an intermediate of the gas-phase ligand exchange Ta((CH3)3CN)(N(CH3)2)3 + SiH2Cl2 → TaH((CH3)3CN)(N(CH3)2)2 + SiHCl2N(CH3)2, singlet, with both the old and the new bonds, off the path by ωB97X-D3(BJ) → r_Si–N (bond formed during the reaction) 1.78 Å, MBO(Si–N) for the bond formed during the reaction 0.94
second transition state in the aqueous cleavage of the Si-N bond of Si(NH2)F2-N(SiH3)2 (a silicon nitride cluster model) by H3PO4 with H3O⁺, 3 further explicit waters, etchant at 1 mol/L, its parts already together, associative path; at this point: Si-O forms by B3LYP-D4/C-PCM → Si(central)–N(leaving) bond length 1.728 Å, magnitude of the imaginary vibrational frequency 51 cm⁻¹, silicon–oxygen separation along the forming bond 2.891 Å, entering group–reaction centre–leaving group angle 179 °
the second intermediate in the aqueous cleavage of the Si-N bond of Si(NH2)3-NHSi(CH3)3 (a cluster model of SiCN) by water (helped by H3PO4), 3 further explicit waters, etchant at 1 mol/L, associative path; at this point: adduct by B3LYP-D4/C-PCM → Si(central)–N(leaving) bond length 1.976 Å, angle between the newly formed bond and the leaving-group bond 88 °
fourth transition state in the aqueous cleavage of the Si-N bond of Si(NH2)2(OH)-N(SiH3)2 (a cluster model of silicon nitride) by two HF, 3 further explicit waters, etchant at 1 mol/L, its parts already together, associative path; at this point: 2 H transfers by B3LYP-D4/C-PCM → Si(central)–N(leaving) bond length 1.968 Å, magnitude of the imaginary vibrational frequency 894 cm⁻¹
third transition state in the aqueous cleavage of the Si-N bond of Si(NH2)3-NHSiF3 (a cluster model of silicon nitride) by HF with H3O⁺, 3 further explicit waters, etchant at 1 mol/L, its parts already together, associative path; at this point: Si-O forms by B3LYP-D4/C-PCM → Si(central)–N(leaving) bond length 1.756 Å, magnitude of the imaginary vibrational frequency 64 cm⁻¹, silicon–oxygen separation along the forming bond 2.748 Å, entering group–reaction centre–leaving group angle 171 °
fourth transition state in the aqueous cleavage of the Si-N bond of Si(NH2)3-NHBH2 (a cluster model of SiBN) by water (helped by H3PO4), 3 further explicit waters, etchant at 1 mol/L, associative path; at this point: Si-O forms and H transfer by B3LYP-D4/C-PCM → Si(central)–N(leaving) bond length 1.736 Å, magnitude of the imaginary vibrational frequency 106 cm⁻¹, silicon–oxygen separation along the forming bond 2.899 Å, entering group–reaction centre–leaving group angle 168 °
second intermediate in the aqueous cleavage of the Si-N bond of Si(OSiH3)2(NH2)-NHSiH3 (a cluster model of silicon oxynitride) by H2PO4⁻, 3 further explicit waters, etchant at 1 mol/L, associative path; at this point: adduct by B3LYP-D4/C-PCM → Si(central)–N(leaving) bond length 1.957 Å
first transition state in the aqueous cleavage of the Si-N bond of Si(NHSiH3)2F-NHSiH3 (a cluster model of silicon nitride) by acetic acid, 3 further explicit waters, etchant at 1 mol/L, associative path; at this point: Si-O forms by B3LYP-D4/C-PCM → Si(central)–N(leaving) bond length 1.811 Å, magnitude of the imaginary vibrational frequency 58 cm⁻¹, silicon–oxygen separation along the forming bond 2.642 Å, entering group–reaction centre–leaving group angle 78 °